CaF₆LiSc (space group P3)
functional: GGA-PBEsol
atomic volume: 10.5 A^3/atom

B₂K₂O₆Zr (space group R3̄m)
functional: MACE-MPA-0 (machine-learned potential)
formation energy per atom: -2.75 eV atom⁻¹